crystal & case & method & remark & wavenumber ν̃ of the lower of two localised Si modes across the path in a static lattice [cm^-1] & higher of the two Si vibrational frequencies perpendicular to the path (host atoms fixed) [cm^-1] \\
\hline
the transition state for diffusion of Si into the Pt(111) surface & 2.1 Si atoms/nm², between its most stable site on the surface and that up to 2.15 Å deep & rev-vdW-DF2 & the saddle leads to a state with a displaced host atom & 306 & 477 \\